Calculated properties

r²SCAN shifted to the HSE06 gap predicts that Zn5In2S8 in I-4m2 has an ordinary-ray index of refraction at a wavelength of 589 nm of 2.46 and a refractive index along the c axis at 589 nm of 2.44.

r²SCAN shifted to the HSE06 gap gives Am1 Ba2 O6 Zn1 in Fm3̄m a direct absorption coefficient at 589 nm of 0.00 per μm and a theoretical maximum power conversion efficiency of a 0.5 μm thick solar cell from direct absorption of 7.7 %.

r²SCAN with spin–orbit coupling predicts that Co1 Ge1 Li4 O6 in C2 has an anisotropy constant K of 0.43 MJ/m³, an anisotropy energy E_ani of 0.27 meV per magnetic atom and a spin part of the magnetisation of 0.12 T.

DFT (r2SCAN) gives Au2 La3 Sr1 in Pmc2₁ an occupation n_5d per La atom of 2.4, an occupied La 5d band center relative to the Fermi level of -1.46 eV, an occupation n_4f per La atom of 0.1, an occupied La 4f band center relative to the Fermi level of -1.61 eV, an occupation n_5d per Au atom of 9.5 and an occupied Au 5d band center relative to the Fermi level of -4.86 eV.

DFT (r2SCAN) gives Al8 Ca3 Cu3 in C2/m a shortest Cu–Al bond length of 2.50 angstrom and a shortest Ca–Al bond length of 2.99 angstrom.

DFT (r2SCAN) gives Au1 Bi2 Rh2 in P4/mbm a V/N of 19.8 A^3/atom.

hybrid DFT (HSE06) gives lanthanum zirconium oxide (La₂Zr₂O₇) in Cmc2₁ a computed smallest direct band-gap energy Eg,dir of 5.34 eV and a computed band gap including spin-orbit coupling of 5.32 eV.

r²SCAN+rVV10 gives BaYS2 in R3m a N_5d(EF) of Ba in states/(eV·Ba atom) of 1.00, a N_4d(EF) of Y in states/(eV·Y atom) of 0.83 and a N_3p(EF) of S in states/(eV·S atom) of 0.056.

r²SCAN+rVV10 predicts that Ge1 Te3 in Pmm2 has a C_abs/V of a small sphere in water (400–700 nm) of 11 μm²/μm³ and a C_abs/V of a small sphere in water (700–1350 nm) of 4.4 μm²/μm³.

DFT (r2SCAN) gives Al4 Ba3 Pd4 in Immm a formation energy per atom of -0.60 eV atom⁻¹.

DFT (r2SCAN) gives Li8 N2 Se1 in I4₁md an EFG tensor eigenvalue Vzz for N of -2.68 ×10²¹ V/m², an EFG asymmetry parameter η at the N site of 0.10, an abs(CQ) for N of 1.33 MHz, a highest-frequency N NQR line of 1.03 MHz, an EFG tensor eigenvalue Vzz for Se of 0.95 ×10²¹ V/m² and an EFG asymmetry parameter η at the Se site of 0.52.

DFT (r2SCAN) predicts that Al3 Eu1 O7 Sr1 in Cmm2 has a net magnetization of 0.50 μ_B/atom.